crystal & space group & system & method & result \\
\hline
Mg5S2SeTe2 & C2/m & - & LMBJ & calculated smallest valence-to-conduction band gap at the same k-point 1.634 eV \\
Pb6SiO8 & F-43m & - & HSE12 & calculated smallest valence-to-conduction band gap at the same k-point 3.782 eV \\
TiPtS2Se2 & P-3m1 & - & HSE06 & calculated smallest valence-to-conduction band gap at the same k-point 0.452 eV \\
Al2InAs3 & Cmc21 & uniaxial [001] strain of -1.5% & HSE06 & calculated smallest valence-to-conduction band gap at the same k-point 1.952 eV; strain energy per atom 2.280 meV atom⁻¹; uniaxial normal stress (compression negative) -1.981 GPa \\
InGa4AlP6 & Pmm2 & uniaxial [001] strain of +3% & GGA-PBEsol & calculated smallest valence-to-conduction band gap at the same k-point 1.441 eV \\
Pb5Cd2Se2Te5 & R3m & - & HSE06 & calculated smallest valence-to-conduction band gap at the same k-point 1.085 eV \\
Sn2CdO3 & Pmn21 & on the lattice of Sn2MgO3 & HSE06+D3(BJ) & calculated smallest valence-to-conduction band gap at the same k-point 1.339 eV \\
Sr2CaMgCl8 & Cmmm & biaxially strained by -1% in the (100) plane & HSE06 & calculated smallest valence-to-conduction band gap at the same k-point 6.201 eV; strain energy per atom 1.375 meV atom⁻¹; direction-averaged in-plane stress σ_ip (positive for tension) -0.743 GPa \\